| Compound | Space group | Method | Result |
|---|---|---|---|
| FeInPb | Ima2 | DFT-r2SCAN | density of states within about 0.2 eV of the Fermi level 0.488 states/eV per atom; spin polarisation near the Fermi level -32.83 %; largest spin moment on one atom 2.684 μB |
| CuInNiSn2 | P3m1 | DFT (LDA) | density of states within about 0.2 eV of the Fermi level 0.412 states/eV per atom |
| hexagonal CMn2 | P6_3/mmc | revTPSS | density of states within about 0.2 eV of the Fermi level 0.486 states/eV per atom |
| Nb6AgAu3 | Amm2 | DFT-r2SCAN | density of states within about 0.2 eV of the Fermi level 0.657 states/eV per atom; shear modulus (Hill average) 62.07 GPa; Young's modulus (Hill average) 166.8 GPa; Poisson's ratio (Hill average) 0.344; longitudinal speed of sound in a polycrystal 4.704 km/s; transverse speed of sound in a polycrystal 2.293 km/s |